Computed values

Crystal	Space group	Case	Theory	Remark	Result
trigonal Al$_3$Ni$_2$	P$\bar{3}$m1, #164	cobalt diffusion via vacancies, on Al's site, paired with a vacancy of Al	r2SCAN	in the lowest pair an atom of Ni has filled the Al vacancy and left its own site empty	Bader charge of Co (in the lowest state) -0.46 e; magnetic moment of Co (in the lowest state) 1.83 μB; relaxation volume (in the lowest state) -10.2 Å³; shortest Co-Ni distance (in the lowest state) 2.43 Å; shortest Co-Al distance (in the lowest state) 2.60 Å
tetragonal molybdenum disilicide	I4/mmm, #139	cobalt-on-molybdenum substitution	r2SCAN	-	Bader charge of Co -0.03 e; magnetic moment of Co 1.38 μB; relaxation volume -3.1 Å³; shortest Co-Si distance 2.58 Å; shortest Co-Mo distance 3.19 Å
IrO2	P42/mnm	interstitial Co	r2SCAN	-	Bader charge of Co 1.16 e; magnetic moment of Co 2.17 μB; relaxation volume 10.6 Å³; shortest Co-O distance 1.92 Å; shortest Co-Ir distance 2.49 Å
an extra Co atom in amorphous Y2O3	-	charge +2, mean over cells' lowest sites	r2SCAN	a learned potential made the glass	Bader charge of Co 1.14 e; net spin moment 3 μB
pristine Mo(110)	-	Co atom (in C11H10Co2O5; bonded to 4 C and Co, and to Mo of the surface) of the adsorbed product of the step CCTBA → CO* + C11H10Co2O5* (CCTBA dissociates at its Co-C bond), coverage 0.89 per nm²	r2SCAN on r2SCAN+rVV10 geometries	the product may have lower forms	Bader charge of Co (ground state) 0.43 e; Bader charge of Co (with the core hole, counting its charge) 0.31 e; adsorbate's gain of Bader electrons with the core hole (which overstates the charge transfer) 0.97
interstitial Co in amorphous Hf$_2$Si$_2$O$_5$N$_2$	-	charge 0, mean over cells	r2SCAN	a learned potential made the glass	Bader charge of Co (at the transition state of migration) 0.29 e; net spin moment (at the transition state of migration) 1 μB; distance from Co to its nearest atom (at the transition state of migration) 1.78 Å; strain energy of the glass (at the transition state of migration) 2.09 eV
an extra Co atom in amorphous GeO2	-	charge +3, mean over cells' lowest sites	r2SCAN	a learned potential made the glass	Bader charge of Co 1.61 e; net spin moment 2 μB
pristine Rh(111)	-	Co atom (in C5H5Co; bonded to 5 C, and to 3 Rh of the surface) of the adsorbed product of the step Co(C5H5)(CO)* → Co(C5H5)* + CO* (earlier: CoCp(CO)2 dissociates at its bond to CO), coverage 1.01 per nm²	r2SCAN on r2SCAN+rVV10 geometries	may be in another magnetic state; the product may have lower forms	Bader charge of Co (ground state) 0.47 e; Bader charge of Co (with the core hole, counting its charge) 0.34 e; adsorbate's gain of Bader electrons with the core hole (which overstates the charge transfer) 1.09